compound  space group  system  method  average volume per atom [Å³/atom]
NbTiHf2O8  P1  -  PBEsol  10.7
Co3PtPd2O6  C2/m  at 10 GPa  PET-OMAD-S (machine-learned potential)  9.7